MoO2I2* → MoOI2* + O* on Mo(110) with 10.7 × 10¹⁴ O atoms/cm² present beforehand, in-plane cell area 1.12 nm² / rev-vdW-DF2 (remark: the layer has a lower arrangement that the search missed; the barrier may be far too high, as the path may not begin at the reactant's lowest pose; the layer rearranges into a higher form than its reference, and a lower one may exist) / transition-state Mo–O bond length for the bond being broken: 2.70 Å / imaginary frequency of the transition state (magnitude, rigid slab): 40 cm^-1 / net Bader charge on the adsorbate in the activated complex: -1.50 e / ZPE correction to Ea,fwd: 0.00 eV